Within rev-vdW-DF2//r2SCAN+rVV10, the removal of one surface atom as SiI3(g) on 4H-SiC(0001̄) (top C atoms each bonded to one H) after replacing 12.2 H/nm² with I (A = 0.98 nm² per surface cell) (remark: not checked against measurements; a rebuilt layer, which a real surface needn't reach; an upper bound; on the hexagonally stacked one of this polytype's two terraces) is found to have a removal energy at the easiest site found, with any ligands taken from the surface of 4.02 eV.
The removal of one surface atom as H2O(g) on structurally rearranged fluorine-bearing amorphous HfO₂ that has adsorbed 6.7 HF molecules per square nanometer (A = 1.20 nm² per surface cell) was studied in HSE06//r2SCAN+rVV10 (remark: not checked against measurements; a rebuilt layer, which a real surface needn't reach; an upper bound; one patch of a glass that a learned potential made), where its removal energy at the easiest site found, with any ligands taken from the surface equals 0.96 eV.
Within HSE06//r2SCAN+rVV10, the removal of one surface atom as Ga(g) on clean GaAs(110) surface after uptake of 17.7 O atoms/nm² (A = 1.35 nm² per surface cell) (remark: not checked against measurements; a rebuilt layer, which a real surface needn't reach; an upper bound) is found to have a removal energy at the easiest site found, with any ligands taken from the surface of 5.74 eV.
The removal of one surface atom as GeS(g) on germanium (100) surface, initially bare with p(2×2) buckled dimers, with 9.4 × 10¹⁴ S atoms/cm² adsorbed (A = 1.28 nm² per surface cell) was studied in r2SCAN+rVV10 (remark: not checked against measurements; a rebuilt layer, which a real surface needn't reach; an upper bound), where its removal energy at the easiest site found, with any ligands taken from the surface equals 3.02 eV.
Within r2SCAN+rVV10, the removal of one surface atom as YCl3(g) on HCl/hydroxylated Y₂O₃(111) (bixbyite, 2.1 HCl per nm² adsorbed on a surface with 3.1 bridging OH per nm²) (A = 1.94 nm² per surface cell) (remark: not checked against measurements; a rebuilt layer, which a real surface needn't reach; an upper bound) is found to have a removal energy at the easiest site found, with any ligands taken from the surface of 8.88 eV.
The removal of one surface atom as SiCl(g) on Cl-adsorbed Si(111) (θ = 1.3 Cl/nm², clean starting surface: 2×2 with adatoms and rest atoms) (A = 1.53 nm² per surface cell) was studied in RPBE//r2SCAN+rVV10 (remark: not checked against measurements; an upper bound), where its removal energy at the easiest site found, with any ligands taken from the surface equals 4.79 eV.
Within rev-vdW-DF2//r2SCAN+rVV10, the removal of one surface atom as H2O(g) on α-quartz SiO₂(0001) slab with 4.9 HF adsorbed per nm² of its initially bare, Si–O–Si-bridged face (A = 1.44 nm² per surface cell) (remark: not checked against measurements; a rebuilt layer, which a real surface needn't reach; an upper bound) is found to have a removal energy at the easiest site found, with any ligands taken from the surface of 1.41 eV.